We ran r²SCAN+U on NiPt(BO3)2 (R-3) and found that its m* of holes parallel to the (001) plane is 2.5 mₑ and its hole effective mass along the c axis is 2.2 mₑ. When Cs2MnBr5 (P4/mmm, #123) is calculated with r²SCAN+U+rVV10, the m* of holes parallel to the (001) plane is 0.84 mₑ and the hole effective mass along the c axis is 28 mₑ. We ran r²SCAN+rVV10 on Ba2ThBe2As4 (C2/m) and found that its hole effective mass at 4 degrees from the crystallographic c direction is 0.32 mₑ, its m*h,b is 0.50 mₑ and its effective hole mass along a direction tilted 4° from the normal to the b–c plane is 1.5 mₑ. We ran DFT (r2SCAN) on LaAg(CO3)2 (C2/c, #15) and found that its hole mass along an axis tilted 9° from [101] is 6.9 mₑ, its hole mass along an axis tilted 10° from [10−1] is 21 mₑ and its m*h,b is 36 mₑ. We ran DFT (r2SCAN) on RbLiB2Cl8 (R-3, #148) and found that its m* of holes parallel to the (001) plane is 7.5 mₑ and its hole effective mass along the c axis is 6.1 mₑ. When Zn5Se4S (P3m1) is calculated with DFT (r2SCAN), the m* of holes parallel to the (001) plane is 0.75 mₑ. We ran r²SCAN+U on AgMo2O2(PO4)(P2O7) (P21/c, #14) and found that its mh* (5° from a) is 1.4 mₑ and its m* of holes at 5° from the normal to (001) is 9.6 mₑ. When C26H20O4 (P-1) is calculated with r²SCAN+rVV10, the mh* (12° from b*) is 4.7 mₑ, the m* of holes at 19° from the normal to (001) is 8.2 mₑ and the mh* (18° from a) is 30 mₑ. We ran r²SCAN+rVV10 on C18H4N2O4 (P21/c, #14) and found that its m*h,b is 4.3 mₑ, its hole effective mass at 5 degrees from the crystallographic c direction is 9.7 mₑ and its effective hole mass along a direction tilted 5° from the normal to the b–c plane is 36 mₑ. When KCaFeCl5 (C2/c, #15) is calculated with r²SCAN+U+rVV10, the hole mass along an axis tilted 9° from [101] is 19 mₑ and the hole mass along an axis tilted 3° from [10−1] is 20 mₑ. When C8H10Cl2O2Ru (P-1, #2) is calculated with r²SCAN+rVV10, the mh* (9° from a) is 2.7 mₑ, the effective hole mass along a direction 8 degrees from the crystallographic b axis is 6.8 mₑ and the m* of holes at 6° from the normal to (001) is 30 mₑ. We ran DFT (r2SCAN) on Na4Cd3PuO8 (R-3m) and found that its m* of holes parallel to the (001) plane is 5.6 mₑ.